r2SCAN+rVV10 predicts that one Ar atom in ZrO<sub>2</sub> in the amorphous state (transition state with closest guest–host pair Ar···O at 2.41 Å, in one cell's bottleneck, bounded by a ring of 5 Zr plus 5 O and centred 0.95 Å from the nearest atom of the glass without the guest) (remark: a learned potential made the glass; bonds of the glass change; a lower path may be missing) has a net Bader charge of the argon atom of -0.03 e, a maximum displacement d<sub>max</sub> of any glass atom of 2.57 Å, an energy cost of deforming the glass of 3.48 eV and a residual network strain energy once the penetrant is removed of 2.44 eV.